DFT results

crystal & case & functional & remark & result \\
\hline
the reaction H2O* → OH* + H* on Mo(321) precovered with 7.2 Cl per nm² & 1.11 nm² cell & harmonic transition-state theory on rev-vdW-DF2 & this method missed its lab check on clean surfaces' barriers; any barrier to entering the layer is left out & common logarithm of the reaction probability per surface collision from the gas phase at 300 °C, layer blocking not included 0.0 \\
reaction Ir(MeCp)(cod)* → Ir(cod)* + (MeCp)* on Ir(211) precovered with 1.1 (MeCp) per nm² & 1.82 nm² cell, cod: 1,5-cyclooctadiene & harmonic transition-state theory on RPBE//rev-vdW-DF2 & may be too fast, as any rise to the separated fragments isn't counted & common logarithm of the reaction probability per surface collision from the gas phase at 300 °C, layer blocking not included -7.5 \\
RhCl(PF3)2* → Rh(PF3)2* + Cl* on Rh(100) & - & harmonic transition-state theory on r²SCAN+rVV10//rev-vdW-DF2 & the same calculation in rev-vdW-DF2 missed its lab check on barriers; it probably has a faster way to split & log10 of the fraction of gas-phase collisions with the surface that lead to reaction at 300 °C 0.0 \\
reaction HI* → H* + I* on Ru(0001) precovered with 1.9 (MeCp) per nm² & supercell area of 1.59 nm² & harmonic transition-state theory on RPBE//rev-vdW-DF2 & any barrier to entering the layer is left out & common logarithm of the reaction probability per surface collision from the gas phase at 300 °C, layer blocking not included -3.8 \\
reaction Ni(iPr-dad)2* → Ni(CH3CH(CH3)NCHCHNC(CH3)CH3)(iPr-dad)* + H* on Ni/Si-terminated NiSi(111) precovered with 0.6 iPr-dad per nm² & 1.54 nm² cell, iPr-dad: 1,4-diisopropyl-1,4-diazabutadiene & harmonic transition-state theory on optB88-vdW//rev-vdW-DF2 & the same calculation in rev-vdW-DF2 missed its lab check on clean surfaces' barriers; any barrier to entering the layer is left out; may be too fast, as any rise to the separated fragments isn't counted & common logarithm of the reaction probability per surface collision from the gas phase at 300 °C, layer blocking not included -0.8 \\
reaction AlCpI2* → AlI2* + (Cp)* on Al-terminated NiAl(100) & - & harmonic transition-state theory on RPBE//rev-vdW-DF2 & - & log10 of the fraction of gas-phase collisions with the surface that lead to reaction at 300 °C 0.0 \\
decomposition of Co(CO)4* to Co(CO)3* + CO* on the (100) face of CoSi terminated by both cobalt and silicon and carrying 20.5 Co adatoms per square nanometer & supercell area of 1.17 nm² & harmonic transition-state theory on rev-vdW-DF2 & this method missed its lab check on clean surfaces' barriers; may be too fast, as any rise to the separated fragments isn't counted & log10 of the fraction of gas-phase collisions with the surface that lead to reaction at 300 °C 0.0 \\